First-principles data

SrReO4 [No. 63] by HSE06 -> maximum on-site magnetic moment 0.07 μB, saturation magnetic polarisation J_s 0.02 T
Li3Ti5Ir3Pt2Sn5 [I-4m2], (101) surface by r2SCAN+rVV10 (remark: may be polar) -> surface formation energy 2.00 J m⁻²
ScMnP [No. 62] by r2SCAN -> net magnetic moment μ 0.99 μB/atom
RhIrCu2 [No. 129] by r2SCAN -> ρ 13.77 g/cm3, decomposition energy ΔE_d (compound minus competing phases) 19 meV/atom, cohesive energy of the solid 5.07 eV atom⁻¹, DOS at E_F 0.66 per eV per atom
CaY2O4 [No. 227] by r2SCAN -> average volume per atom 15.8 Å³ per atom
Ba4Zr4O11 [No. 123] by r2SCAN -> bulk modulus B 151 GPa
nickel dioxide (NiO2) [No. 58] by HSE06 -> computed min. direct gap 0.58 eV
MgV2O6·2H2O (310) surface [No. 12] by r2SCAN+rVV10 (remark: perhaps lowered by a distortion) -> surface formation energy 0.53 J m⁻²
Li4C3 [No. 12] by r2SCAN+rVV10 -> E_form -0.09 eV atom⁻¹
Hf2Ni (111) surface [No. 140], spin-unpolarized by r2SCAN -> WF 3.81 eV
half-Heusler LiInSn (310) surface by r2SCAN -> WF 4.05 eV
CuGe2N3 [No. 36] by the study of doping limits (r2SCAN+rVV10, against HSE06's band edges) -> p-type pinning level E_pin − E_VBM -0.16 eV, n-type Fermi-level pinning position below the conduction band edge 0.17 eV, higher of the two doping limits, each measured into the gap from its band edge 0.17 eV
KHf2N3 (101) surface [No. 139] by r2SCAN -> valence band maximum below the vacuum level 3.19 eV
TcIn14Al16SnSb32 [P-42m] by r2SCAN+rVV10 -> ρ 5.03 g/cm3, cohesive energy of the solid 3.23 eV atom⁻¹
AuInO2 [C2/m] by HSE06 -> computed energy band gap 0.85 eV
pyrochlore-type scandium disilicate by HSE06 -> computed min. direct gap 5.75 eV